DFT results

Calculations on an atomically thin sheet of 3R-GaSe (1 layer) with rSCAN yield an E_vac − E_CBM of 3.6 eV. Measurements on GaSe (phase not stated) find an electron affinity of 3.35 eV.
Calculations on an atomically thin sheet of BiSb₃Te₆ in Cm (2 layers) with r2SCAN+rVV10 yield an E_vac − E_CBM of 4.3 eV.
With DFT-r2SCAN, we obtain for MgZn₃O₄(112̄0) surface in R3m (6.4 Å film) an E_vac − E_CBM of 3.7 eV.
Calculations on the (100) surface of rutile TiO2 in P42/mnm (11.6 Å film) with DFT-PBE yield an E_vac − E_CBM of 5.5 eV. In the lab, TiO2 (rutile, P42/mnm) shows an electron affinity of 3.9 eV (approximate).
With DFT-PBEsol, we obtain for the (010) surface of HfTiO4 in Pc (14.8 Å film) an E_vac − E_CBM of 4.4 eV.
With AM05, we obtain for an atomically thin sheet of BN in P6̄m2 (1 layer) an E_vac − E_CBM of 1.4 eV. Experiment gives BN (cubic, F-43m) an electron affinity of -0.3 eV.
With DFT-PBE, we obtain for ZrGeO₄(100) surface in Cmmm (13.1 Å film) an E_vac − E_CBM of 6.5 eV.
Calculations on an atomically thin sheet of SbInSe₂Te with r2SCAN+rVV10 (remark: doubtful) yield an E_vac − E_CBM of 4.0 eV.
Calculations on GeSiC₂(112̄0) surface in R3m (6.3 Å film, hydrogen-capped) with DFT-PBEsol yield an E_vac − E_CBM of 2.4 eV.
With DFT-PBEsol, we obtain for AgCuSnSe₃(010) surface in Cm (8.3 Å film) an E_vac − E_CBM of 5.1 eV.
With PBE+D3(BJ), we obtain for an atomically thin sheet of BiSb₅Se₃Te₆ in Cm (2 layers) an E_vac − E_CBM of 4.4 eV.
With DFT-r2SCAN, we obtain for SnSi₂Ge₃(010) surface in Imm2 (18.2 Å film, hydrogen-capped) an E_vac − E_CBM of 3.5 eV.
With DFT-PBEsol, we obtain for 4H-ZnS(112̄0) surface in P6₃mc (5.7 Å film) an E_vac − E_CBM of 3.5 eV. When ZnS (phase not stated) is measured, the electron affinity is 3.9 eV (300 K).
Calculations on an atomically thin sheet of InGaSe₂ in P3m1 (2 layers) with optB86b-vdW (remark: doubtful) yield an E_vac − E_CBM of 4.9 eV.
Calculations on the (100) surface of RbGeCl3 in P21/m (5.5 Å film) with SCAN yield an E_vac − E_CBM of 2.3 eV.
Calculations on BaSeS(010) surface in Cc (7.4 Å film) with DFT-PBE yield an E_vac − E_CBM of 2.7 eV.
Calculations on an atomically thin sheet of 2H-WTe₂ in P6₃/mmc (2 layers) with HSE06@PBE yield an E_vac − E_CBM of 3.3 eV.
Calculations on beta-KBiS₂(112̄0) surface (12.3 Å film) with PBE0@PBE yield an E_vac − E_CBM of 2.0 eV.
With RPBE+D3, we obtain for the (010) surface of Ga3PAs2 in Imm2 (17.8 Å film) an E_vac − E_CBM of 3.8 eV.
With HSE06@PBE, we obtain for the (10-10) surface of InGa5P3As3 in P31m (18.1 Å film) an E_vac − E_CBM of 3.7 eV.
Calculations on wurtzite AlAs(101̄0) surface in P6₃mc (7.0 Å film) with DFT-PBE yield an E_vac − E_CBM of 3.8 eV. In experiments on AlAs (zincblende, F-43m), the electron affinity is 3.5 eV (298 K).
Calculations on Sc₃In₂N₅(010) surface in Immm (9.1 Å film) with DFT-PBE yield an E_vac − E_CBM of 3.1 eV.
Calculations on GaB₂N₃(100) surface in Imm2 (5.4 Å film) with HSE06@PBE yield an E_vac − E_CBM of 3.1 eV.
Calculations on an atomically thin sheet of alpha-PtO₂ in P3̄m1 (4 layers) with revTPSS yield an E_vac − E_CBM of 5.4 eV.
With HSE06@PBE, we obtain for the (001) surface of diamond cubic Si in Fd-3m (9.6 Å film, hydrogen-capped) an E_vac − E_CBM of 3.5 eV.
Calculations on the (10-10) surface of Cs2ClBr in R-3m (8.9 Å film) with HSE06@PBE yield an E_vac − E_CBM of 1.8 eV.
With optB88-vdW, we obtain for pyrite PdSe₂(110) surface (4.5 Å film) an E_vac − E_CBM of 5.1 eV. Experiment gives PdSe2 (Pbca) an electron affinity of 4.35 eV (nanostructure, 10.5 nm thick nanosheet).
With DFT-PBE, we obtain for Hg₂SSe(112̄0) surface in P3m1 (8.5 Å film) an E_vac − E_CBM of 4.6 eV.
With DFT-PBE, we obtain for Na₂MnCl₄(010) surface in Pbam (12.0 Å film) an E_vac − E_CBM of 3.6 eV.
Calculations on InGaS₃(101̄0) surface in R32 (7.4 Å film) with HSE06@PBE yield an E_vac − E_CBM of 4.6 eV.
With rVV10, we obtain for an atomically thin sheet of AlB₃P₄ in C2/m (2 layers) an E_vac − E_CBM of 5.0 eV.
Calculations on an atomically thin sheet of BiSb₃S₃Te₃ in Cm (2 layers) with PBEsol+D3(BJ) (remark: doubtful) yield an E_vac − E_CBM of 5.5 eV.